Computed values

amorphous InGaZnO4 of low density (4.75 g/cm³), O atom (neighbours Ga at 1.94 Å (which has 4 O), Zn at 2.00 Å (4 O), In at 2.17 Å (5 O), In at 2.25 Å (5 O); 1.8 Å from the defect) at an O vacancy (charge +2; the missing O was bonded to 2 In and 1 Ga; nearest metals Ga at 1.7 Å, In at 2.5 Å, In at 2.7 Å, Zn at 3.1 Å and In at 3.4 Å)
functional: r2SCAN
remark: not checked against measurements; a learned potential made the glass; without the cell's charged background, about 0.2 eV higher per unit of positive charge; with the core hole its sign may differ
O 1s binding energy shift in the initial-state approximation, relative to the O mean in the pristine film: 0.72 eV
change in the atom's initial-state O 1s binding energy on introducing the defect: 0.67 eV